{"compound": "tetragonal BeP4Si2Zn", "space_group": "I-42m", "system": "wavelength: 940, thickness: 600, diameter: 5, bias: 1.2, gap: HSE06, bands: hse06", "method": "a photodiode's simulation (drift-diffusion, with HSE06's gap and carriers and r²SCAN's spectrum)", "quantum efficiency at 940 nm [%]": 0.00, "bandwidth-efficiency product [GHz]": 0.00}